Computed values

Na<sub>2</sub>SiOS<sub>2</sub> (space group #36); HSE06 hybrid DFT; theoretical energy band gap 4.45 eV
Sr<sub>4</sub>Ir<sub>6</sub>O<sub>19</sub> (space group #197), element: O; r2SCAN meta-GGA; mean O 1s core-level shift due to screening -0.06 eV
SrTe2 (space group I4/mcm); r²SCAN+rVV10; density ρ 5.51 g/cm³; signed distance to the hull of all other phases (positive above) 13 meV atom⁻¹; cohesive energy E<sub>c</sub> 3.66 eV atom⁻¹
Ba3MgRu2O9 (space group P63/mmc); r2SCAN meta-GGA; density ρ 6.35 g/cm³; signed distance to the hull of all other phases (positive above) -78 meV atom⁻¹; cohesive energy E<sub>c</sub> 5.40 eV atom⁻¹
SnHPO3 (space group P21/c); r²SCAN+rVV10; density ρ 3.90 g/cm³; signed distance to the hull of all other phases (positive above) 9 meV atom⁻¹; cohesive energy E<sub>c</sub> 4.65 eV atom⁻¹
La<sub>3</sub>AlTe<sub>6</sub> (space group #36); HSE06 hybrid DFT; theoretical minimum direct energy gap 1.92 eV; theoretical SOC-corrected band gap 1.61 eV; density ρ 5.56 g/cm³; signed distance to the hull of all other phases (positive above) 19 meV atom⁻¹
wurtzite-derived zinc titanium nitride; G0W0@r²SCAN (with r²SCAN's spin-orbit coupling added); theoretical lowest direct G₀W₀ quasiparticle gap including SOC 4.03 eV; theoretical offset of the smallest direct gap above the band gap in G0W0 with SOC 0.42 eV
NbBO4 (space group I41/amd); r²SCAN+rVV10; density ρ 5.25 g/cm³; signed distance to the hull of all other phases (positive above) -68 meV atom⁻¹; cohesive energy E<sub>c</sub> 6.90 eV atom⁻¹; vs expt.: density = 5.27 g/cm³ (zircon type, X-ray density)